Relaxed structures from a DFT study of Zn on Ga's site at the threading mixed (a+c) dislocation in GaN (P63mc)

They can include metastable forms and reference structures, such as a clean host or a free molecule. Learned potentials proposed many of the starting structures, and made any amorphous part.

The defect in the dipole's cell (Ga335N336Zn, charge -1), relaxed in r2SCAN:
672
Lattice="19.2073 -19.3712 2.4399 18.9034 19.3712 -3.2153 0 0 10.3674" pbc="T T T"
N 16.966 11.991 -1.856
N 21.713 9.215 -1.772
N 23.342 11.995 -1.789
N 15.504 14.841 -1.779
N 20.177 11.984 -1.75
N 18.741 14.768 -1.642
N 21.93 14.762 -1.628
Ga 28.044 7.449 -1.508
Ga 13.686 10.166 -1.545
Ga 15.3 7.291 -1.376
Ga 26.452 10.163 -1.37
N 20.634 17.536 -1.422
N 17.459 17.57 -1.43
Ga 16.898 10.119 -1.268
Ga 15.348 12.95 -1.304
Ga 24.914 7.425 -1.201
Ga 23.301 10.159 -1.176
Ga 24.941 12.915 -1.181
Ga 26.62 4.717 -1.13
Ga 18.55 7.35 -1.137
Ga 21.759 7.388 -1.083
Ga 20.117 10.133 -1.143
Ga 18.578 12.899 -1.118
Ga 21.778 12.907 -1.083
Ga 17.153 15.694 -0.985
Ga 20.336 4.613 -0.913
Ga 23.511 4.648 -0.94
Ga 20.363 15.671 -0.928
Ga 28.591 2.087 -0.804
Ga 25.459 1.912 -0.702
Ga 19.081 18.449 -0.705
Ga 35.339 0.977 -0.625
Ga 32.203 1.265 -0.624
Ga 19.142 1.822 -0.625
Ga 22.302 1.864 -0.637
Ga 30.322 -0.517 -0.513
Ga 27.368 -0.813 -0.357
N 32.568 4.786 -0.37
Ga 24.225 -0.892 -0.335
N 7.081 4.64 -0.277
Ga 12.851 0.538 -0.125
Ga 34.169 3.785 -0.115
N 10.355 4.574 -0.108
N 8.863 7.394 -0.061
Ga 9.883 0.84 0.034
Ga 6.733 0.912 0.043
Ga 3.569 0.919 0.056
N 10.526 10.201 0.1
Ga 29.548 -3.57 0.21
N 12.122 7.32 0.225
N 31.413 -4.379 0.256
Ga 16.794 -3.799 0.317
Ga 5.445 3.696 0.266
Ga 8.655 3.665 0.334
N 29.557 4.797 0.267
N 13.723 4.404 0.412
N 27.983 7.471 0.433
N 13.729 10.17 0.428
Ga 7.212 6.47 0.456
Ga 11.928 3.576 0.562
Ga 10.43 6.415 0.644
N 15.332 7.279 0.597
N 26.408 10.184 0.574
N 12.205 -4.771 0.728
Ga 31.191 4.067 0.717
N 24.892 7.42 0.745
N 16.921 10.122 0.698
N 15.382 12.966 0.665
Ga 15.4 -6.587 0.835
Ga 31.306 -6.28 0.751
N 26.594 4.692 0.812
N 18.567 7.33 0.826
N 20.118 10.135 0.814
N 23.28 10.168 0.774
N 18.578 12.916 0.842
N 24.898 12.946 0.768
N 10.645 -7.436 0.886
N 17.128 4.503 0.929
Ga 29.609 6.601 0.885
N 21.76 7.376 0.871
Ga 12.084 9.208 0.872
N 21.754 12.929 0.871
N 33.486 -1.661 1.007
N 20.361 4.581 1.047
N 23.521 4.625 1.011
Ga 13.675 6.29 1.024
N 17.141 15.726 0.978
N 20.331 15.704 1.029
Ga 13.846 -9.27 1.074
N 28.641 2.009 1.148
Ga 28.02 9.273 1.061
Ga 13.702 12.048 1.089
N 7.553 -7.386 1.238
Ga 13.848 -4.062 1.188
Ga 33.087 -3.558 1.231
Ga 15.279 9.174 1.196
N 19.044 18.493 1.25
Ga 12.278 -6.584 1.336
N 9.227 -4.666 1.269
N 35.355 1.028 1.335
N 32.229 1.349 1.316
N 19.167 1.779 1.335
N 22.329 1.834 1.321
N 25.488 1.879 1.256
Ga 26.503 6.533 1.313
Ga 24.88 9.25 1.343
N 30.296 -0.532 1.418
N 16.009 1.636 1.353
Ga 28.196 3.836 1.403
Ga 16.953 6.399 1.407
Ga 18.511 9.201 1.409
Ga 16.934 11.984 1.362
Ga 23.341 11.993 1.445
Ga 15.448 14.804 1.419
Ga 10.694 -9.24 1.501
N 6.163 -4.607 1.499
Ga 23.372 6.48 1.519
Ga 21.717 9.226 1.458
Ga 20.159 11.978 1.476
N 11.202 -1.986 1.565
N 24.238 -0.924 1.62
N 27.364 -0.846 1.592
Ga 15.601 3.511 1.586
Ga 20.19 6.451 1.55
Ga 18.705 14.746 1.575
Ga 21.905 14.747 1.601
N 8.059 -1.85 1.686
N 14.763 -1.367 1.705
N 17.902 -1.058 1.722
N 21.079 -0.966 1.657
Ga 35.134 -0.864 1.748
Ga 18.81 3.652 1.744
Ga 25.136 3.734 1.677
Ga 9.166 -6.505 1.782
N 4.898 -1.832 1.765
N 12.833 0.567 1.805
Ga 21.997 3.698 1.766
N 34.144 3.869 1.819
Ga 17.425 17.533 1.792
Ga 20.601 17.512 1.804
Ga 10.832 -3.824 1.851
N 23.026 -3.713 1.933
Ga 32.115 -0.59 1.873
N 19.871 -3.751 2.017
N 26.225 -3.675 1.955
N 3.595 0.942 2.011
N 6.758 0.939 1.998
N 9.897 0.881 1.985
Ga 23.968 0.949 2.036
Ga 27.149 1.034 1.973
Ga 30.344 1.442 2.009
N 23.071 -14.725 2.127
Ga 7.768 -3.709 2.137
Ga 17.669 0.829 2.103
Ga 20.806 0.909 2.074
Ga 33.843 2.013 2.126
N 19.903 -14.719 2.195
N 21.623 -6.489 2.185
N 24.817 -6.463 2.161
N 29.473 -3.551 2.152
N 5.47 3.718 2.224
N 21.632 -11.98 2.272
N 24.829 -11.97 2.253
N 23.27 -9.227 2.259
N 26.488 -9.201 2.317
N 28.06 -6.409 2.305
N 16.771 -3.883 2.254
Ga 4.633 -3.692 2.259
Ga 29.037 -1.67 2.324
Ga 14.654 0.577 2.25
N 8.685 3.698 2.297
N 16.785 -14.653 2.388
N 18.477 -11.967 2.435
N 20.095 -9.247 2.36
N 18.475 -6.539 2.372
Ga 19.556 -1.884 2.436
Ga 22.717 -1.841 2.373
Ga 25.881 -1.794 2.357
Ga 12.879 -1.4 2.407
Ga 9.706 -1.004 2.388
N 7.233 6.486 2.416
Ga 19.608 -18.452 2.53
Ga 16.393 -2.036 2.533
Ga 3.347 -0.925 2.494
Ga 6.521 -0.931 2.455
N 11.959 3.595 2.519
N 31.071 3.775 2.534
N 16.939 -9.255 2.622
N 10.465 6.429 2.61
Ga 21.477 -15.685 2.728
N 31.355 -6.32 2.728
Ga 21.492 -4.623 2.683
Ga 24.666 -4.584 2.65
Ga 11.563 1.7 2.716
Ga 2.043 1.845 2.737
Ga 5.212 1.85 2.715
Ga 8.385 1.818 2.728
Ga 18.338 -15.676 2.841
N 15.337 -11.934 2.757
Ga 23.242 -7.37 2.839
N 15.341 -6.56 2.774
Ga 27.914 -4.498 2.757
N 29.546 6.544 2.823
N 12.119 9.197 2.845
Ga 20.064 -12.919 2.944
Ga 23.225 -12.907 2.855
Ga 21.7 -10.153 2.938
Ga 24.878 -10.124 2.91
Ga 20.092 -7.41 2.95
Ga 26.449 -7.324 2.891
Ga 18.389 -4.684 2.857
Ga 7.099 4.614 2.945
Ga 32.675 4.689 2.875
Ga 28.088 -10.11 3.036
N 13.788 -9.239 3.014
N 13.728 -3.781 3.006
N 13.737 6.297 3.002
N 27.971 9.246 3.003
Ga 18.555 -10.163 3.12
Ga 29.682 -7.273 3.143
Ga 10.36 4.534 3.104
N 13.73 12.062 3.054
Ga 16.94 -12.885 3.182
N 12.205 -11.893 3.203
Ga 16.971 -7.44 3.237
N 33.129 -3.532 3.209
Ga 8.851 7.382 3.156
N 15.313 9.168 3.167
N 12.216 -6.527 3.276
Ga 15.319 -4.722 3.33
N 28.097 3.749 3.34
N 26.447 6.492 3.256
N 24.853 9.234 3.289
Ga 10.489 10.201 3.316
N 16.961 11.996 3.329
N 10.638 -9.206 3.442
Ga 31.396 -4.454 3.387
N 16.981 6.378 3.373
Ga 12.081 7.304 3.435
N 18.528 9.195 3.371
N 21.713 9.216 3.412
N 20.175 11.985 3.434
N 23.341 11.996 3.395
N 15.481 14.849 3.395
Ga 15.415 -10.143 3.451
N 15.54 3.519 3.525
Ga 29.702 4.745 3.512
N 20.181 6.427 3.507
N 23.338 6.45 3.47
N 18.736 14.769 3.537
Ga 13.832 -12.804 3.6
N 25.067 3.684 3.623
Ga 13.763 4.422 3.649
Ga 13.682 10.17 3.641
N 21.927 14.763 3.555
Ga 13.841 -7.445 3.673
N 9.106 -6.463 3.725
N 35.103 -0.819 3.703
N 18.768 3.62 3.702
N 21.945 3.656 3.72
Ga 28.044 7.449 3.676
N 10.737 -3.74 3.787
N 32.081 -0.568 3.811
Ga 15.299 7.293 3.807
Ga 26.452 10.163 3.814
N 20.632 17.536 3.761
N 17.453 17.574 3.753
Ga 12.267 -10.108 3.872
N 27.076 0.983 3.932
N 30.284 1.357 3.948
Ga 16.895 10.121 3.916
Ga 15.339 12.952 3.884
Ga 12.352 -4.728 3.974
N 20.749 0.86 4.027
N 23.9 0.897 3.992
Ga 18.549 7.352 4.046
Ga 24.914 7.425 3.982
Ga 20.116 10.134 4.041
Ga 23.301 10.159 4.007
Ga 24.941 12.915 4.002
Ga 10.71 -7.417 4.13
N 7.703 -3.66 4.083
N 17.619 0.788 4.053
N 33.839 2.093 4.075
Ga 17.085 4.556 4.142
Ga 26.619 4.717 4.053
Ga 21.758 7.389 4.1
Ga 18.576 12.9 4.067
Ga 21.777 12.907 4.101
N 4.583 -3.653 4.211
Ga 33.452 -1.745 4.222
N 14.617 0.548 4.184
Ga 23.51 4.648 4.243
Ga 17.158 15.699 4.202
N 22.658 -1.893 4.327
N 25.821 -1.848 4.311
N 28.958 -1.742 4.274
N 12.825 -1.328 4.343
N 9.647 -0.953 4.347
Ga 20.335 4.613 4.271
Ga 20.363 15.672 4.255
N 19.5 -1.939 4.39
N 3.299 -0.883 4.449
N 6.464 -0.885 4.411
Ga 28.587 2.088 4.379
N 19.631 -18.421 4.487
Ga 7.578 -7.387 4.479
Ga 9.256 -4.692 4.513
N 16.388 -2.115 4.483
Ga 22.3 1.865 4.547
Ga 25.454 1.914 4.481
Ga 19.081 18.451 4.479
N 21.434 -4.666 4.635
N 24.624 -4.623 4.608
Ga 35.329 0.969 4.556
Ga 32.197 1.26 4.559
Ga 15.987 1.713 4.575
Ga 19.141 1.823 4.559
N 21.495 -15.662 4.681
Ga 6.154 -4.623 4.735
N 27.878 -4.563 4.712
Ga 30.306 -0.515 4.678
N 11.5 1.781 4.674
N 1.997 1.887 4.691
N 5.169 1.889 4.67
N 8.346 1.864 4.685
N 18.344 -15.643 4.791
N 23.233 -12.893 4.809
N 23.215 -7.39 4.793
N 18.31 -4.742 4.802
Ga 11.15 -2.073 4.798
Ga 24.216 -0.891 4.849
Ga 27.349 -0.805 4.827
N 32.568 4.785 4.813
N 20.057 -12.903 4.894
N 21.683 -10.153 4.889
N 24.88 -10.125 4.868
N 20.043 -7.431 4.897
N 26.441 -7.348 4.855
Ga 8.027 -1.884 4.913
Ga 14.735 -1.284 4.942
Ga 17.883 -0.996 4.944
Ga 21.057 -0.928 4.884
N 7.08 4.639 4.907
N 28.108 -10.117 5.002
Ga 4.867 -1.854 4.993
N 16.912 -12.861 5.123
N 18.519 -10.162 5.065
N 29.709 -7.296 5.112
Ga 12.85 0.538 5.059
Ga 34.167 3.781 5.068
N 10.355 4.573 5.075
N 8.861 7.392 5.123
Ga 18.089 -17.509 5.247
N 16.901 -7.47 5.179
Ga 19.859 -3.711 5.25
Ga 23.004 -3.68 5.162
Ga 26.201 -3.638 5.187
Ga 9.882 0.84 5.217
Ga 3.566 0.918 5.239
Ga 6.732 0.911 5.227
N 15.201 -4.813 5.268
N 31.277 -4.402 5.309
N 10.52 10.195 5.287
Ga 19.953 -14.758 5.429
Ga 23.105 -14.753 5.356
N 15.36 -10.158 5.392
Ga 21.624 -6.462 5.417
Ga 24.801 -6.431 5.387
Ga 29.436 -3.542 5.372
N 29.558 4.799 5.45
N 12.121 7.317 5.409
N 13.768 -12.837 5.54
Ga 21.662 -11.992 5.505
Ga 24.84 -11.977 5.479
Ga 23.277 -9.215 5.489
Ga 26.476 -9.189 5.539
Ga 28.021 -6.373 5.53
Ga 16.792 -3.799 5.501
Ga 5.444 3.695 5.45
Ga 8.655 3.664 5.518
Ga 16.858 -14.709 5.629
Ga 20.122 -9.239 5.597
N 13.767 -7.479 5.613
Ga 18.497 -6.51 5.613
N 13.723 4.403 5.596
Ga 7.211 6.469 5.64
N 27.983 7.472 5.616
N 13.736 10.157 5.612
Ga 18.528 -11.988 5.674
Ga 11.928 3.576 5.745
N 12.205 -10.134 5.812
Ga 10.429 6.414 5.827
N 15.334 7.275 5.78
N 26.408 10.184 5.758
Ga 16.987 -9.267 5.863
Ga 31.272 -6.283 5.935
N 12.204 -4.771 5.912
Ga 31.191 4.067 5.9
N 24.892 7.421 5.928
N 16.923 10.12 5.882
N 15.387 12.968 5.851
Ga 15.404 -11.971 5.998
Ga 15.4 -6.588 6.019
N 26.592 4.695 5.995
N 18.567 7.329 6.01
N 20.119 10.134 5.998
N 23.281 10.168 5.957
N 18.583 12.915 6.027
N 24.899 12.946 5.951
N 10.645 -7.436 6.069
N 17.128 4.501 6.113
Ga 29.609 6.602 6.068
N 21.76 7.376 6.054
Ga 12.084 9.207 6.053
N 21.756 12.928 6.055
N 33.475 -1.643 6.185
N 20.361 4.581 6.231
N 23.519 4.627 6.194
Ga 13.675 6.289 6.207
Ga 28.021 9.273 6.245
N 17.182 15.73 6.161
N 20.345 15.705 6.211
Ga 13.846 -9.27 6.258
N 28.637 2.018 6.329
Ga 13.694 12.043 6.258
Ga 12.274 -11.933 6.446
N 7.553 -7.386 6.422
Ga 13.847 -4.062 6.372
N 25.482 1.886 6.438
Ga 15.281 9.169 6.379
N 19.055 18.496 6.433
Ga 12.278 -6.584 6.52
N 9.227 -4.666 6.453
Ga 33.147 -3.518 6.515
N 35.354 1.034 6.515
N 32.227 1.358 6.497
N 16.009 1.636 6.537
N 19.165 1.779 6.518
N 22.327 1.835 6.504
Ga 26.503 6.535 6.496
Ga 24.88 9.25 6.526
Ga 16.936 11.982 6.544
N 30.283 -0.51 6.604
Ga 28.195 3.842 6.586
Ga 16.954 6.398 6.591
Ga 18.512 9.199 6.593
Ga 21.718 9.226 6.642
Ga 23.343 11.992 6.628
Ga 15.5 14.807 6.619
Ga 10.694 -9.24 6.684
N 6.162 -4.607 6.683
N 11.202 -1.986 6.749
Ga 20.19 6.451 6.734
Ga 23.371 6.481 6.703
Ga 20.161 11.976 6.66
N 21.075 -0.965 6.841
N 24.23 -0.921 6.803
N 27.341 -0.82 6.771
Ga 15.6 3.51 6.77
Ga 18.727 14.744 6.763
Ga 21.913 14.746 6.785
N 8.059 -1.85 6.87
N 4.897 -1.832 6.948
N 14.762 -1.368 6.889
N 17.9 -1.059 6.906
Ga 35.136 -0.852 6.937
Ga 18.809 3.651 6.928
Ga 25.134 3.739 6.861
Ga 9.166 -6.505 6.965
Ga 10.832 -3.824 7.035
N 12.832 0.568 6.989
Ga 21.996 3.698 6.95
N 34.144 3.872 7.003
Ga 17.439 17.537 6.977
Ga 20.608 17.513 6.988
N 23.015 -3.713 7.118
N 26.195 -3.671 7.143
Ga 32.101 -0.58 7.064
N 18.044 -17.458 7.201
N 19.867 -3.751 7.201
N 29.357 -3.483 7.248
N 3.594 0.942 7.195
N 6.757 0.939 7.181
N 9.897 0.881 7.169
Ga 23.966 0.951 7.22
Ga 27.141 1.047 7.158
Ga 30.341 1.454 7.194
N 23.07 -14.726 7.31
N 24.813 -6.463 7.345
Ga 7.768 -3.709 7.32
Ga 17.669 0.829 7.287
Ga 20.805 0.909 7.258
Ga 33.842 2.016 7.311
N 19.9 -14.722 7.379
N 24.828 -11.97 7.437
N 23.269 -9.228 7.443
N 21.621 -6.49 7.369
N 16.769 -3.884 7.438
Ga 4.632 -3.692 7.442
Ga 14.654 0.576 7.434
N 5.47 3.719 7.408
N 21.631 -11.981 7.456
N 20.094 -9.248 7.544
N 26.487 -9.199 7.501
N 28.058 -6.398 7.495
Ga 25.875 -1.791 7.539
Ga 29.012 -1.652 7.5
N 8.685 3.698 7.481
N 16.783 -14.656 7.572
N 18.476 -11.969 7.619
N 18.474 -6.539 7.556
Ga 19.554 -1.885 7.62
Ga 22.713 -1.841 7.557
Ga 12.878 -1.4 7.591
Ga 9.705 -1.004 7.571
Ga 6.52 -0.931 7.638
N 7.234 6.488 7.6
Ga 19.604 -18.454 7.714
Ga 16.391 -2.036 7.716
Ga 3.346 -0.924 7.678
N 11.959 3.595 7.702
N 31.069 3.777 7.717
N 16.939 -9.256 7.805
Ga 24.655 -4.584 7.835
N 10.465 6.43 7.794
Ga 21.475 -15.686 7.911
N 15.337 -11.935 7.941
N 31.36 -6.372 7.883
Ga 21.486 -4.624 7.868
Ga 27.92 -4.477 7.939
Ga 11.563 1.7 7.9
Ga 2.043 1.846 7.921
Ga 8.385 1.818 7.912
Ga 5.211 1.85 7.899
Ga 18.335 -15.679 8.025
Ga 23.225 -12.908 8.038
Ga 23.24 -7.372 8.022
N 15.341 -6.56 7.958
Ga 18.387 -4.684 8.041
N 29.546 6.544 8.007
N 12.122 9.196 8.027
Ga 20.063 -12.921 8.128
Ga 21.699 -10.154 8.122
Ga 24.878 -10.123 8.094
Ga 20.09 -7.411 8.133
Ga 26.451 -7.32 8.073
Ga 7.1 4.616 8.128
Ga 32.675 4.69 8.059
Ga 28.087 -10.111 8.221
N 13.788 -9.239 8.198
N 13.728 -3.781 8.19
N 13.737 6.296 8.186
N 27.971 9.246 8.186
N 13.737 12.055 8.24
Ga 18.554 -10.164 8.304
Ga 29.698 -7.265 8.321
Ga 10.36 4.534 8.288
Ga 8.853 7.385 8.34
Ga 16.939 -12.887 8.365
N 12.205 -11.893 8.387
Ga 16.97 -7.441 8.42
N 33.255 -3.471 8.444
N 26.448 6.492 8.44
N 15.316 9.166 8.352
N 12.216 -6.528 8.46
Ga 15.319 -4.722 8.514
N 28.097 3.75 8.524
N 24.853 9.234 8.473
Ga 10.497 10.207 8.495
Ga 15.415 -10.144 8.635
N 10.638 -9.206 8.626
Zn 31.545 -4.519 8.638
N 16.982 6.376 8.557
Ga 12.081 7.304 8.618
N 18.53 9.193 8.555
N 15.541 3.519 8.709
Ga 29.701 4.746 8.696
N 20.182 6.426 8.691
N 23.338 6.45 8.653
Ga 13.832 -12.805 8.784
N 25.068 3.684 8.808
Ga 13.763 4.422 8.832
Ga 13.841 -7.446 8.857
N 9.107 -6.463 8.909
N 35.129 -0.797 8.888
N 18.768 3.619 8.886
N 21.946 3.656 8.904
N 10.738 -3.74 8.97
N 32.1 -0.559 8.997
Ga 12.267 -10.108 9.056
N 27.082 0.982 9.119
N 30.291 1.361 9.135
Ga 12.352 -4.728 9.157
N 17.62 0.788 9.237
N 20.751 0.86 9.211
N 23.904 0.897 9.176
Ga 10.71 -7.417 9.314
N 7.705 -3.66 9.267
N 33.845 2.098 9.26
Ga 17.086 4.555 9.326
N 4.588 -3.653 9.394
Ga 33.485 -1.729 9.408
N 14.617 0.548 9.367
N 22.664 -1.892 9.512
N 25.834 -1.846 9.497
N 28.979 -1.748 9.467
N 12.825 -1.328 9.527
N 9.648 -0.953 9.531
N 19.504 -1.939 9.575
N 3.304 -0.882 9.633
N 6.467 -0.885 9.594
N 19.63 -18.42 9.67
Ga 7.579 -7.387 9.662
Ga 9.257 -4.692 9.696
N 16.389 -2.114 9.667
N 21.442 -4.664 9.82
N 24.643 -4.619 9.796
Ga 15.988 1.713 9.759
N 21.495 -15.661 9.865
Ga 6.158 -4.624 9.918
N 27.942 -4.545 9.921
N 11.501 1.781 9.858
N 2 1.889 9.875
N 5.171 1.89 9.854
N 8.347 1.865 9.869
N 18.344 -15.642 9.974
N 23.234 -12.892 9.993
N 23.22 -7.387 9.977
N 26.452 -7.341 10.038
N 18.313 -4.741 9.986
Ga 11.151 -2.073 9.982
N 20.058 -12.902 10.077
N 21.684 -10.151 10.073
N 24.883 -10.122 10.052
N 20.046 -7.43 10.081
Ga 8.028 -1.884 10.097
Ga 14.736 -1.284 10.126
Ga 17.885 -0.997 10.127
Ga 21.061 -0.928 10.067
N 18.52 -10.161 10.249
N 28.112 -10.111 10.188
Ga 4.87 -1.854 10.176
N 16.913 -12.86 10.307
N 29.733 -7.282 10.302
Ga 23.015 -3.679 10.345
Ga 18.089 -17.507 10.431
N 16.902 -7.47 10.363
Ga 19.863 -3.711 10.434
Ga 26.23 -3.634 10.363
Ga 23.106 -14.752 10.539
N 15.202 -4.812 10.452
Ga 19.953 -14.757 10.613
N 15.361 -10.157 10.576
Ga 21.627 -6.462 10.601
Ga 24.808 -6.43 10.57
N 13.768 -12.836 10.723
Ga 21.663 -11.991 10.688
Ga 24.841 -11.975 10.663
Ga 23.279 -9.214 10.672
Ga 26.479 -9.186 10.722
Ga 28.038 -6.372 10.707
Ga 16.858 -14.708 10.812
Ga 20.123 -9.238 10.78
N 13.767 -7.478 10.797
Ga 18.498 -6.51 10.797
Ga 18.529 -11.987 10.858
N 12.205 -10.134 10.995
Ga 16.988 -9.266 11.047
Ga 15.404 -11.971 11.182
Ga 12.274 -11.933 11.63
N 18.051 -17.451 12.385
